DFT results

CaLaMnRuO6 in Pc | r2SCAN+U | calculated band gap 0.2 eV
A-type Lu2O3 | HSE06 | calculated band gap 5.5 eV; vs experimental value: Lu2O3 (Ia-3): band gap 5.5 eV